monoclinic hafnium(IV) oxide [P2_1/c], N_i defect, total spin moment of 0 μB in the +1 charge state and 1 μB in the 0 charge state, with a metastable structure in the +1 charge state
functional: r2SCAN
remark: a lower electronic state was found; one vibration describes it poorly; such values missed their lab check
Huang-Rhys parameter for charge state +1, from the relaxed geometry of charge state 0: 40
effective vibrational energy ħΩ of the charge +1 state along the +1/0 configuration coordinate: 38 meV
effective vibrational energy ħΩ of the charge 0 state along the +1/0 configuration coordinate: 31 meV

Cu-for-Mo substitution at the CSL interface of tetragonal MoSi2(110) and TiN(111) (Ti-terminated), solute coverage 1 atom per 0.71 nm², 4:9 coincidence cell, 0.1° rotation, TiN strained 0.9% and 0.6%
functional: r2SCAN
remark: not checked against measurements; an idealized interface, with no sites tried inside the TiN; the conductor would break within itself first
free-surface segregation energy E_seg^FS (solute on the TiN fracture surface, referenced to a substitutional site in bulk MoSi2, negative if bound): -1.58 eV